Calculated properties

1. Pb2Sb2O7 in C2/m, on the lattice of Ca2Sb2O7: LDA calculated band gap E$_{g}$ 0.61 eV
2. B$_{2}$InP$_{2}$Sb in #156: HSE frequency of the lowest Γ-point optical mode (negative values denote imaginary frequencies) 65.38 cm-1
3. AlB$_{2}$GaN$_{4}$ in #8: HSE calculated band gap E$_{g}$ 5.26 eV
4. Al5P2As2Bi in R3m, -1% biaxial strain in the (0001) plane: r²SCAN frequency of the lowest Γ-point optical mode (negative values denote imaginary frequencies) 37.55 cm-1
5. MoSi$_{2}$V in #10: GGA-PBEsol electronic DOS in a window of about ±0.2 eV centered on the Fermi energy 0.724 states/eV per atom, average Fermi velocity 4.874 10⁵ m/s, VRH shear modulus G 80.90 GPa, Hill-averaged Young's modulus 213.7 GPa, Voigt-Reuss-Hill Poisson ratio ν$_{VRH}$ 0.321, polycrystalline longitudinal elastic wave velocity v$_{l}$ 6.979 km s⁻¹
6. Pt6Te3Se in R3: MACE-MPA-0 (machine-learned potential) bulk modulus B$_{0}$ 94 GPa
7. Cl$_{6}$Cs$_{2}$RbRh in #225: PET-MAD-S 1.6 (machine-learned potential) VRH shear modulus G 9.11 GPa, Hill-averaged Young's modulus 23.74 GPa, single-crystal elastic constant C11 51.27 GPa, single-crystal elastic constant C12 4.48 GPa, single-crystal elastic constant C44 4.25 GPa, Voigt-Reuss-Hill Poisson ratio ν$_{VRH}$ 0.303
8. Al$_{2}$RhZr in #63: PET-OMat-S (machine-learned potential) VRH shear modulus G 52.68 GPa, Hill-averaged Young's modulus 139.2 GPa, Voigt-Reuss-Hill Poisson ratio ν$_{VRH}$ 0.321, polycrystalline longitudinal elastic wave velocity v$_{l}$ 5.754 km s⁻¹, transverse acoustic velocity v$_{T}$ in polycrystalline form 2.954 km s⁻¹, Debye temperature from elastic constants 382.6 K
9. YScInN3 in Imm2: HSE calculated smallest valence-to-conduction band gap at the same k-point 2.746 eV
10. Ga$_{4}$HgP$_{4}$Se in #160: PET-MAD-S 1.6 (machine-learned potential) volume per atom 21.7 Å³/atom
11. Si$_{6}$Ta$_{2}$W in #21: r²SCAN ρ(300 K) 42.9 micro-ohm cm
12. RbIrSe2 in R-3m: GGA-PBEsol bulk modulus B$_{0}$ 63 GPa
13. F$_{6}$LiTiTl in #149: HSE volume per atom 16.4 Å³/atom
14. KO$_{4}$Rb$_{2}$V in #121, at 2.5 GPa: GGA-PBEsol frequency of the lowest Γ-point optical mode (negative values denote imaginary frequencies) 27.68 cm-1, mean clamped-ion dielectric constant 2.901, long-wavelength refractive index n$_{∞}$ averaged over polarisation directions 1.703, optical birefringence (extraordinary minus ordinary) -0.020
15. Hf$_{2}$N$_{4}$Zr in #12: r²SCAN average distance between Hf and its 6 nearest neighbours 2.211 angstrom, average distance between Zr and its 6 nearest neighbours 2.229 angstrom
16. GaGeLaZn$_{2}$ in #44: GGA-PBEsol electronic DOS in a window of about ±0.2 eV centered on the Fermi energy 0.283 states/eV per atom, VRH shear modulus G 41.13 GPa, Hill-averaged Young's modulus 105.5 GPa, free-carrier plasma energy averaged over all directions 3.333 eV, (ρλ)_avg over directions 27.58 10⁻¹⁶ Ω m², Voigt-Reuss-Hill Poisson ratio ν$_{VRH}$ 0.283
17. AlB2P2As in I-4m2, +3% biaxial strain in the (100) plane: r2SCAN+D4 volume per atom 15.7 Å³/atom
18. Ta2Co in I4/mcm: SCAN+rVV10 electronic DOS in a window of about ±0.2 eV centered on the Fermi energy 0.827 states/eV per atom
19. CdMg$_{3}$SeTe$_{3}$ in #160, at 2 GPa: r²SCAN length of lattice vector a 4.443 angstrom, c lattice constant 43.44 angstrom, crystal density 4.340 g cm⁻³, mean nearest-neighbour (NN) spacing 2.680 angstrom, average of the 4 shortest interatomic distances from the Mg site 2.724 angstrom
20. BaOSeZn in #186: r²SCAN frequency of the lowest Γ-point optical mode (negative values denote imaginary frequencies) 46.10 cm-1, mean clamped-ion dielectric constant 4.956, long-wavelength refractive index n$_{∞}$ averaged over polarisation directions 2.226, optical birefringence (extraordinary minus ordinary) -0.255
21. C$_{2}$NbTi in #187: r²SCAN E$_{f}$ -0.72 eV atom⁻¹
22. Al$_{3}$Pt in #164: GGA-PBEsol calculated band gap E$_{g}$ 0.00 eV
23. Al$_{2}$HgSe$_{2}$ in #166: PET-OMAD-S (machine-learned potential) (remark: doubtful: it relaxed to a cell whose proportions differ from the given one's by over 8%) frequency of the lowest Γ-point optical mode (negative values denote imaginary frequencies) 18.90 cm-1
24. H$_{6}$IrLa in #166: GGA-PBEsol reciprocal of the direction-averaged inverse hole effective mass 0.424 m_0, VRH shear modulus G 48.86 GPa, Hill-averaged Young's modulus 120.4 GPa, single-crystal elastic constant C11 156.3 GPa, single-crystal elastic constant C12 40.95 GPa